Computed values

Task: estimate the r²SCAN molecular dynamics result for the recoil ejection of Hf from the surface of (001)-oriented hydroxylated monoclinic HfO2 with 7.6 bridging OH per nm² (kick along the outward normal to the Hf atom, which has 6 Hf-O bonds to the surface and lies 1.70 Å below the highest atom, 1.06 nm² cell at 0 K, one trajectory after a recoil of 12.63 eV, the departing fragment being the kicked atoms with any ligands that hung on them, less any that have broken away) (remark: may be off, as the trajectory didn't conserve energy well).
Answer: upward displacement of the departing fragment at t = 199.25 fs 3.51 angstrom, upward displacement of the departing fragment at t = 249.91 fs 4.01 angstrom, upward displacement of the departing fragment at t = 318.91 fs 4.50 angstrom, upward displacement of the departing fragment at t = 383.41 fs 5.01 angstrom, upward displacement of the departing fragment at t = 449.41 fs 5.51 angstrom and upward displacement of the departing fragment at t = 528.91 fs 6.00 angstrom